First-principles data

At the RPBE on rescaled r²SCAN geometries (VASP) level, Ga substituting for Ag at the (111) coherent twin boundary in cubic silver (Ag) (space group Fm-3m, #225) (remark: not checked against measurements) shows a segregation energy at the site closest to the fault plane (negative = bound) of -0.015 eV.
At the HSE06 level, Ir substituting for Al (Ir(Al)) in wurtzite aluminum nitride (space group P63mc, #186) (charge 0, spin 1, about C3v symmetry, nucleus: Al with 4 N at 1.85 to 1.89 Å, 3.16 Å from the atom with the most spin, mean of 6 alike) (remark: the isotropic part lacks core polarization) shows a ²⁷Al Fermi contact coupling A_iso of 6.60 MHz and a b(²⁷Al) = (A_∥ − A_iso)/2 of 0.65 MHz.
At the r²SCAN+rVV10 level, Fe ad-cluster of 5 atoms on Ir(111) (no chemical reaction with the support) (remark: this method missed its lab check) shows an energy difference between heaped or upright and flat-lying structures (former minus latter) of 0.99 eV.
At the LAK on r²SCAN geometries level, an O atom (bonded to 1 Ga and 2 Zn; 3.92 Å from the defect) at an O vacancy (charge 0; the missing O was bonded to 1 Ga and 3 Zn; nearest metals Zn at 1.6 Å, Zn at 1.7 Å, Ga at 1.8 Å, Zn at 2.3 Å and Zn at 3.5 Å) in amorphous gallium-zinc oxide (1:2 Ga:Zn) (remark: such values missed their lab check; a learned potential made the glass) shows a ¹⁷O quadrupole coupling constant (C_Q) of 4.36 MHz.
At the HSE06 level, an interstitial C atom close to the interface between SiO2 and 4H-SiC(1-100) (depth 2.4 Å in 4H-SiC (interface 1), coordination 1C+2Si for q = +2, 1C+3Si for q = -2) (remark: one site in one model; its depth differs with its charge) shows a total spin magnetization in charge state -1 of 1 μ_B, a minimum bond length at the C atom (C–C bond), charge state -1 of 1.443 Å, an intrinsic atomic orbital charge, C atom, q = -1 of -0.83 e and a maximum on-site spin moment from Hirshfeld partitioning, on C, charge state -1 of 0.47 μ_B.
According to r²SCAN ΔSCF on r²SCAN+rVV10 geometries, a Si atom (bonded to 3 O and C) of intact adsorbed Si(nPr)(OMe)3 on clean Ru(0001) surface (adsorbate coverage of 0.63 per nm²) (remark: its lab check passed, but had no case like this) has a Si 2p3/2 core-level binding energy relative to E_F (calibrated against one experimental peak) of 102.55 eV.
According to r²SCAN+rVV10, one Kr atom in SnO2 (amorphous) (one amorphous cell, at the diffusion path's bottleneck, nearest atom 1.55 Å from its center in the gas-free matrix, minimum penetrant–matrix distance Kr–O 2.51 Å) (remark: not checked against measurements; a learned potential made the glass; bonds of the glass change; what the saddle joins is unconfirmed; one of the path's saddles is unconfirmed, so the barrier may be too low; a lower path may be missing; the top is approximate, as no saddle converged) has a bottleneck energy of the easiest permeation path through the glass, relative to the permeant in vacuum of 6.61 eV, an E_TS − E_min for diffusion (TS: highest point of the easiest path through the glass, min: lowest-energy site) of 3.55 eV and a zero-point contribution to the permeation barrier of 0.03 eV.
According to PBEsol on HSE06 geometries, the W–Zn complex (W(In)–Zn(Ga)) in monoclinic IGZO (InGaZnO4) (space group P2/m, #10) (Ga and Zn ordered in rows, charge 0, spin 1, on the In site with 6 O at a mean 2.19 Å, about Cs symmetry, nucleus: In with 6 O at 2.14 to 2.21 Å, 3.32 Å from the atom with the most spin, mean of 2 alike) (remark: sensitive to the k-mesh) has a ¹¹⁵In nuclear quadrupole coupling constant of 151 MHz and an atomic spin population (Voronoi partitioning) of 0.031 electrons.